DFT results

Ti5Si3O (P63/mcm) by HSE06 → D(E) averaged from about 0.4 eV below to about 0.4 eV above EF 0.364 states/eV per atom, arithmetic mean of the Voigt and Reuss shear moduli 130.5 GPa, VRH-averaged elastic modulus E 315.6 GPa, elastic stiffness constant C11 368.3 GPa, elastic stiffness constant C12 113.5 GPa, elastic stiffness constant C13 81.05 GPa